Ba$_{2}$PtO$_{2}$F$_{2}$ (#139) / optB88-vdW / density of states within about 0.2 eV of the Fermi level: 0.460 states/eV per atom